## TaGe (space group P63/mmc, #194)
DFT-PBEsol results
volume: 16.5 Å³/atom

## rutile (TiO2)
PET-OMat-S (machine-learned potential) results
bulk modulus K: 210 GPa
experimental value: bulk modulus 215.5 GPa (rutile, adiabatic, ultrasonic)